First-principles data

Crystal, Space group, System, Functional, Remark, Result
V_P + H near the interface of In0.5Ga0.5As strained to the in-plane lattice of InP(001), -, "in the InP, 2.3 Å away from interface 1", HSE06, one site in one model; this method missed its lab check, "115In isotropic hyperfine interaction at the main spin-bearing atom, charge state -1 3721.8 MHz"
corundum (Al2O3), -, "Pt(i) center, N↑ − N↓ equivalent to 1 μB at q = +1 and 0 μB at q = 0", HISS, -, "offset ΔQ of the potential energy curve minima for charge states +1 and 0 12.50 amu^½ Å; max. atomic displacement, +1/0 0.79 Å"
complexation reaction [Sn(H2PO4)(OH)3(H2O)2] + H3PO4 ⇌ [Sn(H2PO4)2(OH)2(H2O)2] + H2O in aqueous medium, -, "ligand, in any protonation state: phosphate", PBE0-D3(BJ)/SMD//B3LYP-D4 with 12 explicit outer waters, "not checked against measurements, and ωB97M-V/SMD's mean absolute error on binding constants is 2.5 log units", log10(Keq) at T = 25 °C 1.6
hydroxylated (111)-oriented MgO slab with 13.1 bridged OH groups per nm², -, "Ti atom (in Cl3Ti; bonded to 3 Cl, and to 3 O of the surface) of the adsorbed product of the step O-H* + TiCl4 → O-TiCl3* + HCl, adsorbed at an areal density of 1.09/nm²", r²SCAN ΔSCF on r²SCAN+rVV10 geometries, "its lab check passed, but had no case like this; its calibration, in a metal, may not carry over; the product may have lower forms; less sure, as electrons probably drifted into a level that the hole pulls down; less sure for a transition metal in a compound", "Ti 2p3/2 core-level binding energy (CLBE, from the surface's pre-adsorption vacuum level, aligned to one measured peak) 460.41 eV"
SiGe (space group F-43m) doped with 7.3×10²⁰ cm⁻³ Zn occupying 3.12% of the Ge sublattice, -, "chemically ordered alloy, periodic neutral impurities, r2SCAN lattice of the undoped host, spin-orbit coupling neglected", LAK on r²SCAN geometries, not checked against measurements, p/NA 2
anatase TiO2, -, "Mn(Ti) center, N↑ − N↓ equivalent to 3 μB at q = 0 and 4 μB at q = -1", DD-r²SCAN, "the host also self-traps holes; such barriers missed their lab check, and real ones can be far lower", "classical barrier for hole capture at charge state -1 (configuration-coordinate diagram) 0.53 eV; nonradiative hole capture barrier in the Marcus approximation, charge state -1 before capture 0.44 eV"
Ga diffusion along the coincidence interface between Cu (111) and the (0001) face of β-Si3N4, -, "9:1 supercell match, relative rotation 0°, with the strain (-0.3% and -0.3%) applied to Si3N4", GGA-PBEsol, the same calculation in r2SCAN missed its lab check; an idealized interface, E_seg relative to the most stable bulk Cu site (negative = bound) -0.17 eV
aqueous reaction in which the HO2⁻ anion oxidizes the silicon–germanium bond of the SiGe model cluster SiH2(GeH3)-GeH3, -, "2 additional explicit waters, etchant concentration 1 mol L⁻¹, via a stepwise oxidation mechanism, not the lowest route located", r²SCAN-D4/SMD//B3LYP-D4, "this method missed its lab check; rough, as a constrained structure stands in for a saddle; ωB97M-V's barriers for Ge and SiGe are far above those from measured etch rates", Gibbs free energy barrier at 25 °C (largest rise from the reactants or any preceding minimum) 45.2 kJ mol⁻¹
beta-Si3N4, -, "Al(Si)-B(Si) pair, charge -1, spin 1/2, about Cs symmetry, nucleus: N with 1 B at 1.63 Å, 1 Si at 1.78 Å and 1 Al at 1.90 Å, with the most spin", DD-PBE0 on HSE06 geometries, -, a_iso(¹⁴N) 29.2 MHz; ¹⁴N anisotropic hyperfine constant b (A∥ = a + 2b) 38.0 MHz; ¹⁴N quadrupole coupling constant e²qQ/h 4.27 MHz; spin density integrated over the atom's Voronoi cell 0.778 electrons
"hexagonal SiC (4H, P6₃mc) with 1.3×10²¹ V atoms/cm³ occupying 2.78% of the C positions", -, "dopants neutral and periodically repeated, site with 4 Si nearest neighbours (hexagonal), cell held at the undoped r2SCAN lattice, Wyckoff site symmetry m, SOC off", r²SCAN, "not checked against measurements; another form is close in energy, and other methods may prefer it", "calculated mean energy of the lowest majority-spin impurity band in the gap above the valence band edge 0.34 eV; calculated low-energy edge of the first majority-channel impurity band in the forbidden gap, referenced to the valence band edge 0.26 eV; calculated lowest majority-spin in-gap IB top above the VBM 0.41 eV; filling of the lowest majority-spin dopant-induced band inside the gap 100 %; localization on V of the lowest majority-spin impurity band in the gap 48 %; projection onto V's neighbours of the lowest-lying spin-majority in-gap impurity band 18 %"
reaction 5 Al(CH3CH(CH2)CH3)3(g) + Ti(N(CH3)2)2Cl2(g) → Al3Ti(s) + 2 AlCl(g) + 15 CH3C(CH2)CH3(g) + 2 CH3NCH2(g) + 17/2 H2(g), -, -, rev-vdW-DF2, "this method missed its lab check, putting depositions too far uphill", electronic contribution to the reaction energy 15.72 eV; Gibbs free energy change at 200 °C for gaseous reactants and products each at 1 bar -1.82 eV; Gibbs free energy change at 300 °C for gaseous reactants and products each at 1 bar -4.92 eV; Gibbs free energy change at 400 °C for gaseous reactants and products each at 1 bar -8.04 eV
γ-InSe:As (R3m) with 3.12% of Se replaced by As (5.3 × 10^20 cm^-3), -, "layered bulk, q = 0 dopants in a periodic supercell, site adjacent to 3 In on the −z side of its layer, cell fixed at the host r2SCAN+rVV10 lattice, dopant site 3m, spin-orbit coupling not included", LAK on r²SCAN+rVV10 geometries, "the same calculation in HSE06 missed its lab check; another form is close in energy, and other methods may prefer it", calculated doping-induced band gap change between the host-like band edges -0.091 eV
CH3 adsorbed on bare monoclinic HfO2(-111), -, "coverage 0.76 per nm², intact", r²SCAN+rVV10, -, "surface deformation energy 0.04 eV; distortion energy of the adsorbate, E_dist,ads 0.01 eV; adsorbate-slab interaction energy, excluding deformation energies -0.57 eV; Ec^nl contribution to E_ads -0.14 eV; adsorption-induced change in zero-point energy 0.08 eV; maximum harmonic frequency of the adsorbate 3258 cm-1"
zinc-blende GaSb, F-43m, "interstitial Pt, in the growth that favours it most, with chemical potentials relative to the elements of -1.32 eV for Pt", r²SCAN+rVV10 with HSE06 band edges, an unsure finite-size correction; a lower state may be missing; not checked against measurements, "E_f(q = 0, EF = E_VBM) 2.43 eV; defect formation energy with EF halfway between the VBM and CBM 2.43 eV"
amorphous Ga2O3, -, "Ga atom (bonded to 5 O; 3.92 Å from the defect) at interstitial H (charge -1; as a hydroxyl; nearest metals Ga at 2.4 Å, Ga at 2.5 Å, Ga at 2.7 Å, Ga at 2.9 Å and Ga at 3.2 Å)", r²SCAN, such values missed their lab check; a learned potential made the glass; metals trap two of the electrons; includes a lasting rearrangement of the glass, quadrupole interaction constant C_Q of the ⁷¹Ga nucleus 9.9 MHz; asymmetry ηQ of the quadrupole coupling tensor 0.38
wurtzite GaN, P6_3mc, "In(Ga)-Zn(Ga) pair, charge 0, spin 1/2, about Cs symmetry, nucleus: In with 4 N at 2.10 to 2.12 Å, part of the defect, 5.0 Å from the atom with the most spin", PBEsol on HSE06 geometries, -, e²Qq/h of ¹¹⁵In 34.4 MHz; spin density integrated over the atom's Voronoi cell 0.004 electrons
bare Mo(110) surface, -, "surface Mo atom (bonded to 10 Mo, and to O, W and Cl of the adsorbate; level with the adsorbate-free surface's top heavy atom; one of 2 alike) beside intact adsorbed WOCl4, adsorbed at an areal density of 0.89/nm²", r²SCAN+rVV10, "partly dissociated, with a bond stretched by over 18%; at best metastable, as a reacted form is lower", shortest Mo–Mo bond 2.59 Å; maximum Mo–Mo bond length 3.39 Å; substrate–adsorbate bond distance d(Mo–O) 2.14 Å; substrate–adsorbate bond distance d(Mo–W) 2.52 Å; substrate–adsorbate bond distance d(Mo–Cl) 2.66 Å
Ge–Ge bond rupture on H₂O attack in aqueous medium (germanium represented by the cluster Ge(GeH3)(OH)2–GeH3), -, "4 additional explicit water molecules, pure water, associative mechanism", ωB97M-V/C-PCM//B3LYP-D4, this method missed its lab check, "ΔGRC relative to isolated reactants (T = 25 °C) 16.6 kJ mol⁻¹; Gibbs free energy of the first intermediate (adduct) relative to the separated reactants at 25 °C 100.3 kJ mol⁻¹; G_rel of intermediate 2 after bond scission and attachment of a new group to the center (25 °C, reference: separated reactants) 144.4 kJ mol⁻¹; free energy of the product complex with respect to the isolated reactants at 25 °C 16.7 kJ mol⁻¹"
In–N bond cleavage in InCl2(H2O)-NHIn(OH)2(H2O) (a cluster model of InN) by HCl in aqueous solution, -, "3 additional explicit water molecules, 1 M preassociated etchant, incoming ligand binds to the metal first", LC-ωPBE-D3(BJ)/SMD//B3LYP-D4, "this method missed its lab check; includes the metal's uptake of water; the metal may hold too few waters; forms with a further bridge, which can be much lower, were left out", "ΔGRC relative to isolated reactants (T = 25 °C) -62.4 kJ mol⁻¹; activation free energy from the separated reactants to the first transition state (In–Cl bond formation) at 25 °C -43.9 kJ mol⁻¹; free energy at 25 °C of the intermediate with the bond unbroken and a new non-aqua ligand on the metal centre, relative to the isolated reactants -68.9 kJ mol⁻¹; ΔG(TS2, In–N cleavage + 2 H transfers) vs. separated reactants at 25 °C -1.6 kJ mol⁻¹; free energy of the product complex with respect to the isolated reactants at 25 °C -85.8 kJ mol⁻¹"
"Co(CO)3(NO)* → Co(CO)3* + NO* over CoSi(100) terminated by Co and Si, CO precoverage 3.4 nm⁻²", -, in-plane cell area 1.17 nm², RPBE//rev-vdW-DF2, "an adsorbed state may be short-lived; it may split as it lands; the barrier may be too high, as the path starts above the reactants' lowest state", "intrinsic activation energy of the surface step, from the adsorbed reactant 0.48 eV"
V_N defect in the interface region of Al2SiO5 on GaN(0001), -, "3.5 Å into the GaN from interface 2 (N-face (000-1) GaN against Al2SiO5), site bonded to 4 Ga", HISS, one site in one model; not converged with the cell's size; an unsure charge correction; the same calculation in HSE06 missed its lab check, "ε(+3/+1) − E_VBM, GaN 1.64 eV"
gaseous SiH(OEt), -, name: ethoxohydridosilicon, binary-encounter-Bethe (BEB) theory on G0W0 levels//ωB97X-D3(BJ), this method missed its lab check, maximum total ionisation cross section by electron impact 11.4 Å²
a-Ta2O5, -, "reaction Ta-O + HBr → Ta-Br + H-O of one molecule with one Ta-O bond, one typical scissile bond of 1.81 Å in the bare host, first coordination shell of the Ta to be attacked: 5 O, of the leaving O: 2 Ta subtending 141°", r²SCAN+rVV10, a learned potential made the glass, q_Bader(attacked Ta) 2.90 e; Bader charge q(O) of the leaving atom -1.14 e
HfZrO4, Pc, "Al(Zr)-N(O) pair, polar orthorhombic phase, Hf and Zr in alternate (001) planes, charge +3, spin 1/2, on the O site with 1 Hf and 2 Zr at a mean 2.11 Å, about C1 symmetry, nucleus: O with 1 Al at 1.90 Å, 1 Zr at 2.16 Å and 2 Hf at 2.22 to 2.27 Å, 2.59 Å from the atom with the most spin", PBEsol on HSE06 geometries, -, ¹⁷O hyperfine coupling (Axx + Ayy + Azz)/3 -0.13 MHz; ¹⁷O dipolar hyperfine coupling T (A∥ = a_iso + 2T) -2.23 MHz; quadrupolar coupling constant χ of oxygen-17 -1.94 MHz; spin density integrated over the atom's Voronoi cell 0.013 electrons